We ran r2SCAN meta-GGA on a Pd-on-Cu substitution (PdCu) in trigonal Cu$_2$Ir in P$\bar{3}$m1 (1 in 18) and found that its lattice constant a is 2.645 Å, its lattice parameter c is 6.350 Å, its mean dopant-site bond length (CN = 12) is 2.647 Å and its change in cell volume per atom is 0.957 %.
When a Ga-on-Al substitution (Ga$_{\mathrm{Al}}$) (10-fold site) in tetragonal Al$_8$V$_4$Sc in I4/mmm (1 in 16) is calculated with r2SCAN meta-GGA, the lattice constant a is 8.956 Å, the lattice parameter c is 5.203 Å, the mean dopant-site bond length (CN = 10) is 2.747 Å and the change in cell volume per atom is -0.175 %.
When NbW in P4/nmm is calculated with r2SCAN meta-GGA, the lattice constant a is 4.550 Å, the lattice parameter c is 6.480 Å, the calculated density is 13.70 g/cm3, the mean NN distance is 2.779 Å and the minimum atomic pair distance r$_{min}$ is 2.765 Å.
We ran rVV10 on monoclinic HfSn$_2$F$_8$ in C2/m and found that its lattice constant a is 10.35 Å, its unit cell dimension b is 7.686 Å, its lattice parameter c is 4.983 Å, its calculated density is 5.014 g/cm3, its mean NN distance is 2.095 Å and its conventional-cell β is 108.3 degrees.
When CaPd2GeSi in I4mm is calculated with r2SCAN meta-GGA, the lattice constant a is 4.232 Å, the lattice parameter c is 10.04 Å, the calculated density is 6.528 g/cm3, the mean NN distance is 2.589 Å and the minimum atomic pair distance r$_{min}$ is 2.429 Å.
We ran r2SCAN meta-GGA on rhombohedral SnAg$_3$Mg$_4$ in R$\bar{3}$m and found that its lattice constant a is 4.750 Å and its lattice parameter c is 23.75 Å.
When Cd substituting for In (site 2 of 3) in MgZr2In5 in Pbam (1 in 20) is calculated with r2SCAN meta-GGA, the lattice constant a is 6.245 Å, the unit cell dimension b is 12.51 Å, the lattice parameter c is 4.450 Å, the mean dopant-site bond length (CN = 12) is 3.124 Å and the change in cell volume per atom is -0.446 %.
When Ca3Pd9B2Ge in P-3 is calculated with r2SCAN meta-GGA, the lattice constant a is 5.806 Å and the lattice parameter c is 8.739 Å.